DFT results

CsZr12Si12Te8Se4Br (space group Cmmm), (010) surface by r²SCAN+rVV10 → surface energy 0.2 J/m^2
AgCuCdGeSe₄(110) surface (space group I4̄, no. 82) by r²SCAN+rVV10 → surface energy 0.6 J/m^2
TmAlO₃(100) surface (space group Pnma, no. 62) by DFT (r2SCAN) → surface energy 1.8 J/m^2
Co₃Si(331) surface (space group Fm3̄m, no. 225) by DFT (r2SCAN) → surface energy 2.3 J/m^2
CaLu₂O₄(130) surface (space group Cmcm, no. 63) by DFT (r2SCAN) → surface energy 1.1 J/m^2
Cr3Se4 (space group Fd-3m), (110) surface by DFT (r2SCAN) → surface energy 0.8 J/m^2
BeV₂O₄(120) surface (space group P2₁/c, no. 14) by r²SCAN+U → surface energy 1.7 J/m^2
Ag2CdSiSe2S2 (space group C2), (100) surface by DFT (r2SCAN) → surface energy 0.3 J/m^2